Relaxed structures from a DFT study of interstitial O at the C core of the 90° Shockley partial in SiC (F-43m)

They can include metastable forms and reference structures, such as a clean host or a free molecule. Learned potentials proposed many of the starting structures, and made any amorphous part.

The defect in the perfect supercell (C288OSi288, charge -2), relaxed in r2SCAN:
577
Lattice="16.0065 -15.0911 0 16.0065 15.0911 0 0 0 12.3218" pbc="T T T"
Si 16.007 -15.087 0
C 16.008 -13.199 -0.001
Si 17.786 -12.575 0
C 12.453 -10.67 0
C 17.786 -10.689 0.001
Si 19.563 -10.066 0.001
Si 14.233 -10.049 -0.001
C 8.891 -8.162 0
C 14.232 -8.166 0
C 19.564 -8.178 0.002
Si 21.341 -7.555 0.003
Si 10.671 -7.538 0
Si 16.011 -7.542 0.001
C 10.672 -5.655 0
C 16.013 -5.657 0.001
C 21.349 -5.665 0.003
Si 7.11 -5.028 -0.001
Si 12.452 -5.029 0.001
Si 17.791 -5.03 0.001
Si 23.132 -5.049 0.006
C 7.111 -3.145 0
C 12.453 -3.146 0.001
C 17.792 -3.144 0.001
C 23.131 -3.149 0.003
Si 3.55 -2.517 -0.001
Si 8.891 -2.519 0.001
Si 14.232 -2.52 0.001
Si 19.57 -2.514 0.002
C 3.552 -0.632 -0.001
C 8.892 -0.637 0.001
C 14.232 -0.636 0.001
C 19.569 -0.627 0.001
C 24.89 -0.549 0.016
Si 5.331 -0.007 0
Si 10.672 -0.012 0.001
Si 16.009 -0.003 0.001
Si 21.345 0.007 0.002
Si 26.684 0.051 0.004
C 5.331 1.877 0
C 10.673 1.87 0.002
C 16.009 1.882 0
C 21.343 1.894 0
C 26.679 1.927 0.003
Si 7.11 2.498 0.001
Si 12.453 2.495 0.003
Si 17.786 2.515 0
Si 23.117 2.538 0.002
Si 28.462 2.541 -0.001
C 7.109 4.38 0.001
C 12.454 4.375 0.005
C 17.784 4.401 -0.001
C 23.117 4.42 0.001
Si 8.891 4.994 0.005
Si 14.227 5.02 0.001
Si 19.561 5.034 -0.001
Si 24.897 5.047 0.001
C 8.89 6.872 0.007
C 14.225 6.908 0
Si 10.684 7.458 0.027
Si 16.001 7.543 -0.001
Si 21.338 7.552 -0.001
C 10.677 9.331 0.034
C 21.337 9.436 -0.001
Si 24.87 -2.419 0.055
Si 15.118 -12.571 1.539
C 15.118 -10.685 1.54
C 20.453 -10.695 1.541
Si 16.897 -10.06 1.541
Si 11.561 -10.049 1.54
C 11.561 -8.165 1.541
C 16.898 -8.174 1.541
C 22.232 -8.185 1.542
Si 8 -7.538 1.54
Si 13.342 -7.541 1.541
Si 18.677 -7.547 1.542
C 8.001 -5.654 1.54
C 13.342 -5.657 1.541
C 18.679 -5.66 1.542
C 24.009 -5.675 1.547
Si 9.781 -5.029 1.541
Si 15.122 -5.032 1.541
Si 20.458 -5.034 1.542
Si 25.781 -5.049 1.537
C 4.44 -3.143 1.539
C 9.782 -3.145 1.541
C 15.123 -3.147 1.541
C 20.457 -3.145 1.543
C 25.783 -3.149 1.536
Si 6.221 -2.517 1.54
Si 11.562 -2.521 1.541
Si 16.901 -2.517 1.542
Si 22.234 -2.517 1.546
Si 27.558 -2.508 1.536
C 0.886 -0.628 1.54
C 6.222 -0.633 1.54
C 11.563 -0.637 1.541
C 16.9 -0.631 1.541
C 22.235 -0.624 1.541
C 27.562 -0.617 1.537
Si 2.665 -0.001 1.54
Si 8.002 -0.009 1.541
Si 13.343 -0.011 1.542
Si 18.678 0 1.541
Si 29.344 0.008 1.538
C 2.667 1.885 1.54
C 8.003 1.875 1.542
C 13.344 1.872 1.542
C 18.676 1.887 1.54
C 24.004 1.918 1.548
C 29.345 1.896 1.538
Si 4.445 2.51 1.54
Si 9.784 2.497 1.543
Si 15.12 2.508 1.54
Si 20.453 2.52 1.54
Si 25.786 2.539 1.544
C 9.785 4.379 1.545
C 15.118 4.395 1.54
C 20.451 4.406 1.539
C 25.787 4.421 1.542
Si 6.225 5.019 1.542
Si 11.568 4.996 1.55
Si 16.895 5.029 1.539
Si 22.228 5.042 1.54
C 16.893 6.916 1.539
C 22.227 6.926 1.539
Si 8.004 7.526 1.543
Si 13.338 7.538 1.541
Si 18.67 7.547 1.538
C 13.326 9.432 1.533
C 18.668 9.433 1.538
Si 15.107 10.06 1.536
Si 20.447 10.063 1.539
C 15.106 11.95 1.536
Si 16.888 12.577 1.538
Si 24.003 0.039 1.552
C 11.572 6.874 1.56
Si 16.003 -15.089 3.079
C 16.005 -13.202 3.08
Si 17.784 -12.576 3.08
C 12.449 -10.683 3.08
C 17.786 -10.69 3.081
Si 14.229 -10.057 3.08
Si 19.564 -10.063 3.081
C 8.89 -8.164 3.08
C 14.23 -8.172 3.08
C 19.566 -8.177 3.082
Si 21.344 -7.551 3.083
Si 10.671 -7.539 3.081
Si 16.009 -7.545 3.081
C 10.671 -5.656 3.08
C 16.011 -5.66 3.082
C 21.345 -5.664 3.084
Si 7.11 -5.027 3.08
Si 12.452 -5.031 3.081
Si 17.79 -5.032 3.083
Si 23.123 -5.036 3.087
C 7.111 -3.143 3.08
C 12.453 -3.148 3.081
C 17.79 -3.146 3.082
C 23.122 -3.147 3.085
C 28.448 -3.14 3.078
Si 3.551 -2.514 3.079
Si 8.891 -2.518 3.08
Si 14.232 -2.521 3.081
Si 19.567 -2.516 3.084
Si 24.898 -2.516 3.086
C 3.554 -0.629 3.08
C 8.893 -0.635 3.081
C 14.233 -0.638 3.08
C 19.566 -0.629 3.081
C 24.897 -0.623 3.078
C 30.23 -0.625 3.079
Si 5.333 -0.003 3.08
Si 10.673 -0.01 3.082
Si 16.01 -0.005 3.08
Si 21.342 0.003 3.081
Si 26.675 0.009 3.08
C 5.335 1.882 3.081
C 10.674 1.873 3.083
C 16.009 1.881 3.08
C 21.341 1.892 3.08
C 26.675 1.897 3.079
Si 7.114 2.508 3.081
Si 12.454 2.498 3.083
Si 17.785 2.515 3.08
Si 23.115 2.534 3.084
Si 28.454 2.522 3.079
C 7.115 4.393 3.082
C 12.457 4.38 3.086
C 17.785 4.401 3.079
C 23.116 4.418 3.081
Si 8.894 5.017 3.082
Si 14.23 5.024 3.081
Si 19.561 5.035 3.079
Si 24.895 5.044 3.081
C 8.895 6.905 3.083
C 14.228 6.912 3.08
C 19.56 6.921 3.078
Si 10.673 7.534 3.084
Si 16.004 7.545 3.079
Si 21.337 7.554 3.078
C 10.668 9.425 3.08
C 15.999 9.433 3.078
C 21.337 9.438 3.079
Si 12.443 10.061 3.078
Si 17.777 10.062 3.078
C 17.777 11.948 3.079
Si 14.22 12.579 3.079
Si 15.116 -12.573 4.62
C 15.118 -10.687 4.62
C 20.454 -10.693 4.621
Si 11.56 -10.054 4.62
Si 16.897 -10.061 4.621
C 11.56 -8.169 4.62
C 16.898 -8.174 4.621
C 22.234 -8.18 4.623
Si 8 -7.536 4.619
Si 13.34 -7.544 4.62
Si 18.678 -7.548 4.622
C 8 -5.653 4.62
C 13.342 -5.659 4.621
C 18.679 -5.661 4.623
C 24.013 -5.665 4.627
Si 9.781 -5.029 4.62
Si 15.122 -5.033 4.622
Si 20.459 -5.033 4.625
Si 25.791 -5.036 4.626
C 4.441 -3.142 4.62
C 9.782 -3.145 4.62
C 15.123 -3.148 4.622
C 20.457 -3.145 4.625
C 25.788 -3.144 4.627
Si 6.221 -2.516 4.62
Si 11.563 -2.521 4.621
Si 16.901 -2.518 4.623
Si 22.235 -2.516 4.626
Si 27.565 -2.512 4.624
C 0.885 -0.627 4.62
C 6.223 -0.631 4.62
C 11.564 -0.638 4.62
C 16.899 -0.632 4.621
C 22.232 -0.627 4.621
C 27.563 -0.623 4.621
Si 2.664 0 4.62
Si 8.003 -0.006 4.621
Si 13.344 -0.014 4.62
Si 18.676 -0.001 4.621
Si 24.009 0.008 4.618
Si 29.342 0.004 4.62
C 2.667 1.886 4.62
C 8.004 1.879 4.621
C 13.346 1.868 4.618
C 18.674 1.887 4.62
C 24.006 1.898 4.617
C 29.343 1.892 4.62
Si 4.446 2.512 4.621
Si 9.784 2.503 4.621
Si 15.121 2.507 4.62
Si 20.451 2.52 4.619
Si 25.785 2.525 4.619
C 9.785 4.389 4.621
C 15.121 4.395 4.618
C 20.45 4.407 4.619
C 25.786 4.412 4.619
Si 6.226 5.024 4.622
Si 11.566 5.015 4.62
Si 16.897 5.029 4.619
Si 22.225 5.046 4.617
C 11.563 6.905 4.619
C 16.895 6.916 4.619
C 22.226 6.929 4.618
Si 8.007 7.538 4.625
Si 13.339 7.542 4.619
Si 18.671 7.548 4.619
C 13.333 9.431 4.62
C 18.668 9.434 4.619
Si 15.111 10.061 4.62
Si 20.447 10.064 4.619
C 15.11 11.949 4.62
Si 16.889 12.577 4.62
Si 23.112 2.542 6.148
C 12.46 4.369 6.147
Si 16.003 -15.089 6.16
C 16.006 -13.202 6.16
Si 17.784 -12.576 6.16
C 12.45 -10.681 6.16
C 17.786 -10.689 6.161
Si 14.229 -10.056 6.16
Si 19.564 -10.063 6.161
C 8.89 -8.162 6.158
C 14.23 -8.171 6.161
C 19.567 -8.177 6.162
Si 10.67 -7.539 6.159
Si 16.01 -7.545 6.162
Si 21.346 -7.549 6.164
C 10.672 -5.655 6.16
C 16.012 -5.66 6.162
C 21.349 -5.662 6.166
Si 7.11 -5.027 6.16
Si 12.452 -5.03 6.161
Si 17.791 -5.031 6.164
Si 23.127 -5.034 6.169
C 7.111 -3.144 6.16
C 12.453 -3.147 6.161
C 17.791 -3.145 6.164
C 23.126 -3.145 6.168
C 28.449 -3.14 6.167
Si 3.551 -2.515 6.16
Si 8.891 -2.519 6.16
Si 14.232 -2.521 6.162
Si 19.57 -2.515 6.165
Si 24.903 -2.511 6.171
C 3.554 -0.629 6.16
C 8.892 -0.636 6.16
C 14.233 -0.637 6.161
C 19.565 -0.628 6.161
C 24.896 -0.616 6.158
C 30.23 -0.624 6.161
Si 5.333 -0.003 6.161
Si 10.672 -0.012 6.16
Si 16.009 -0.004 6.162
Si 21.341 0.006 6.159
Si 26.674 0.012 6.16
C 5.335 1.882 6.161
C 10.674 1.871 6.159
C 16.009 1.882 6.161
C 21.34 1.894 6.157
C 26.675 1.899 6.159
Si 7.114 2.507 6.161
Si 12.456 2.492 6.155
Si 17.785 2.515 6.16
Si 28.455 2.524 6.16
C 7.115 4.393 6.162
C 17.784 4.401 6.16
C 23.114 4.423 6.153
Si 8.895 5.017 6.162
Si 14.23 5.02 6.157
Si 19.561 5.034 6.159
Si 24.895 5.046 6.157
C 8.896 6.904 6.163
C 14.23 6.909 6.156
C 19.56 6.92 6.159
Si 10.675 7.529 6.159
Si 16.004 7.545 6.159
Si 21.337 7.553 6.159
C 10.67 9.425 6.167
C 16 9.432 6.16
C 21.337 9.437 6.16
Si 12.444 10.061 6.165
Si 17.778 10.062 6.16
C 17.778 11.948 6.16
Si 14.22 12.579 6.162
Si 15.119 -12.57 7.7
C 15.119 -10.684 7.701
C 20.453 -10.695 7.701
Si 16.898 -10.059 7.701
Si 11.562 -10.046 7.698
C 11.562 -8.163 7.699
C 16.9 -8.172 7.702
C 22.233 -8.184 7.704
Si 8.001 -7.537 7.699
Si 13.342 -7.54 7.701
Si 18.679 -7.546 7.702
C 8.001 -5.654 7.7
C 13.343 -5.656 7.701
C 18.683 -5.659 7.704
C 24.016 -5.672 7.711
Si 25.795 -5.054 7.73
Si 9.781 -5.029 7.7
Si 15.123 -5.031 7.702
Si 20.463 -5.031 7.707
C 4.44 -3.144 7.7
C 9.782 -3.146 7.7
C 15.123 -3.146 7.702
C 20.463 -3.142 7.707
C 25.785 -3.131 7.728
Si 6.221 -2.518 7.7
Si 11.562 -2.521 7.701
Si 16.902 -2.517 7.703
Si 22.243 -2.511 7.708
Si 27.559 -2.503 7.711
C 0.887 -0.628 7.699
C 6.221 -0.634 7.7
C 11.563 -0.638 7.701
C 16.9 -0.631 7.702
C 22.233 -0.618 7.698
C 27.563 -0.611 7.704
Si 2.665 -0.001 7.7
Si 8.001 -0.011 7.7
Si 13.343 -0.011 7.701
Si 18.678 0.001 7.702
Si 29.345 0.011 7.702
Si 23.995 0.062 7.671
C 2.667 1.885 7.7
C 8.002 1.873 7.7
C 13.343 1.872 7.699
C 18.676 1.888 7.701
C 23.999 1.935 7.681
C 29.346 1.898 7.701
Si 4.445 2.51 7.701
Si 9.783 2.493 7.699
Si 15.119 2.508 7.7
Si 20.453 2.52 7.699
Si 25.786 2.545 7.693
C 9.785 4.373 7.697
C 15.118 4.395 7.699
C 20.451 4.407 7.699
C 25.787 4.425 7.696
Si 6.225 5.02 7.703
Si 11.573 4.979 7.682
Si 16.895 5.029 7.7
Si 22.228 5.043 7.697
C 11.582 6.841 7.663
C 16.892 6.915 7.7
C 22.227 6.927 7.699
Si 8.008 7.526 7.706
Si 13.339 7.531 7.696
Si 18.67 7.547 7.7
C 13.331 9.427 7.703
C 18.668 9.433 7.7
Si 15.107 10.058 7.701
Si 20.447 10.062 7.7
C 15.108 11.948 7.702
Si 16.888 12.576 7.701
Si 16.007 -15.086 9.239
C 16.009 -13.198 9.24
Si 17.786 -12.575 9.24
C 12.454 -10.667 9.239
C 17.787 -10.688 9.241
Si 19.564 -10.064 9.242
Si 14.234 -10.048 9.241
C 8.891 -8.161 9.239
C 14.233 -8.165 9.241
C 19.566 -8.176 9.242
Si 21.343 -7.552 9.242
Si 10.672 -7.537 9.24
Si 16.012 -7.541 9.242
C 10.672 -5.654 9.241
C 16.013 -5.657 9.242
C 21.357 -5.658 9.248
Si 7.11 -5.028 9.241
Si 12.452 -5.029 9.241
Si 17.792 -5.029 9.244
C 7.11 -3.145 9.241
C 12.453 -3.146 9.242
C 17.793 -3.143 9.244
Si 3.55 -2.517 9.241
Si 8.89 -2.52 9.241
Si 14.232 -2.519 9.242
Si 19.571 -2.513 9.245
Si 24.872 -2.349 9.201
C 3.552 -0.632 9.241
C 8.891 -0.637 9.241
C 14.232 -0.636 9.242
C 19.569 -0.626 9.242
C 30.236 -0.617 9.241
C 24.876 -0.498 9.199
Si 5.33 -0.008 9.241
Si 10.672 -0.013 9.242
Si 16.009 -0.003 9.242
Si 21.345 0.008 9.24
Si 26.682 0.063 9.232
C 5.33 1.875 9.241
C 10.673 1.869 9.241
C 16.009 1.882 9.241
C 21.344 1.895 9.24
C 26.681 1.935 9.234
Si 7.109 2.496 9.241
Si 12.453 2.493 9.24
Si 17.786 2.515 9.241
Si 23.117 2.541 9.235
Si 28.463 2.544 9.239
C 7.107 4.376 9.241
C 12.454 4.373 9.238
C 17.784 4.401 9.241
C 23.118 4.422 9.238
Si 8.887 4.986 9.238
Si 14.227 5.019 9.24
Si 19.561 5.034 9.24
Si 24.897 5.048 9.238
C 8.888 6.859 9.239
C 14.224 6.907 9.239
C 19.56 6.92 9.24
Si 10.698 7.409 9.196
Si 16.001 7.543 9.24
Si 21.337 7.551 9.24
C 10.708 9.226 9.177
C 15.998 9.43 9.241
C 21.337 9.436 9.24
Si 12.42 10.037 9.249
Si 17.776 10.06 9.241
C 17.777 11.946 9.241
Si 14.215 12.58 9.242
Si 23.146 -5.037 9.252
C 23.149 -3.133 9.257
C 28.432 -3.132 9.257
O 26.024 -3.968 10.365
Si 15.132 -12.552 10.781
C 15.127 -10.671 10.781
C 20.444 -10.705 10.782
Si 16.903 -10.053 10.782
Si 11.563 -10.044 10.781
C 11.562 -8.162 10.781
C 16.902 -8.168 10.782
C 22.209 -8.216 10.783
Si 8.001 -7.537 10.781
Si 13.343 -7.539 10.781
Si 18.68 -7.544 10.783
C 23.979 -5.761 10.795
C 8.001 -5.654 10.781
C 13.343 -5.655 10.782
C 18.683 -5.657 10.784
Si 25.8 -5.478 10.762
Si 9.781 -5.029 10.781
Si 15.123 -5.03 10.783
Si 20.464 -5.029 10.785
C 4.44 -3.145 10.781
C 9.781 -3.146 10.782
C 15.123 -3.145 10.783
C 20.464 -3.141 10.785
C 25.782 -2.662 10.794
Si 6.22 -2.519 10.781
Si 11.562 -2.52 10.782
Si 16.902 -2.516 10.783
Si 22.244 -2.508 10.787
Si 27.615 -2.349 10.786
C 0.885 -0.629 10.781
C 6.221 -0.635 10.781
C 11.562 -0.638 10.782
C 16.9 -0.63 10.782
C 22.238 -0.618 10.783
C 27.614 -0.498 10.78
Si 2.663 -0.004 10.781
Si 8.001 -0.012 10.782
Si 13.342 -0.011 10.782
Si 18.678 0.001 10.782
Si 24.004 0.051 10.778
Si 29.377 0.062 10.779
C 2.664 1.881 10.781
C 8.001 1.871 10.782
C 13.342 1.872 10.782
C 18.677 1.888 10.781
C 24.006 1.927 10.781
C 29.367 1.935 10.78
Si 4.441 2.503 10.782
Si 9.782 2.49 10.782
Si 15.119 2.508 10.782
Si 20.454 2.521 10.781
Si 25.789 2.546 10.78
C 9.782 4.371 10.783
C 15.117 4.395 10.781
C 20.452 4.407 10.78
C 25.788 4.426 10.78
Si 6.213 4.998 10.782
Si 11.567 4.986 10.785
Si 16.894 5.028 10.781
Si 22.229 5.042 10.78
C 11.565 6.86 10.784
C 16.891 6.915 10.78
C 22.228 6.926 10.78
Si 7.974 7.458 10.785
Si 13.333 7.527 10.78
Si 18.67 7.546 10.78
C 13.326 9.42 10.781
C 18.668 9.432 10.78
Si 15.105 10.058 10.78
Si 20.447 10.062 10.781
C 15.107 11.947 10.78
Si 16.887 12.575 10.78
C 28.429 -3.133 12.307
C 30.235 -0.618 12.319
C 19.56 6.919 12.32
C 15.998 9.43 12.32
Si 12.429 10.055 12.307
Si 17.776 10.061 12.32
C 17.777 11.947 12.32
Si 14.216 12.58 12.316
